Calculated properties

formula, symmetry, method, Re(ε) at 633 nm, "optical dielectric constant (imaginary part, 633 nm)"
orthorhombic Pd₄AuGa, #65, r2SCAN meta-GGA, -9.3, 15
MgAl5, P-6m2, r2SCAN meta-GGA, -56, 18
monoclinic Ta₂WS₆, #12, r²SCAN+rVV10, 13, 11
orthorhombic GeTeSe, #25, r²SCAN+rVV10, 10, 6.1
tetragonal Ca₆AgGa, #139, r2SCAN meta-GGA, -9.5, 5.0
orthorhombic Ca₃YIn₂, #26, r2SCAN meta-GGA, -3.3, 17
orthorhombic MgAuAl₂, #63, r2SCAN meta-GGA, 1.2, 26
monoclinic Cu₂Si, #12, r2SCAN meta-GGA, -6.0, 24